DFT results

1. SiO₂ (amorphous, Si:OH = 6:1, model formula Si₃₆O₇₅H₆), reaction Si-OH + HCl → Si-Cl + H2O of one molecule with one Si-OH bond, at one 1.61 Å bond picked for a low transition state, with the attacked Si bonded to 4 O, and the leaving O to 1 H and 1 Si at an angle of 125° to the bond: r2SCAN+rVV10 (remark: this method missed its lab check on reaction energies; the glass is a bond-switching model) G(products) − G(reactants) at 25 °C with the by-product in the gas phase and each gas at 1 bar 0.43 eV, G(products) − G(reactants) at 400 °C with the by-product in the gas phase and each gas at 1 bar 0.40 eV, G(products) − G(reactants) at 900 °C with the by-product in the gas phase and each gas at 1 bar 0.39 eV
2. wolfram (W) (#229), substitutional Sc dopant: PBEsol (remark: this method missed its lab check) relaxation volume ΔV_rel 2.1 Å3, dE_f/dε for biaxial strain in the (110) plane, tension positive -48 meV/%, ∂E_form/∂ε for [100] uniaxial loading with free lateral relaxation, tensile strain positive -18 meV/%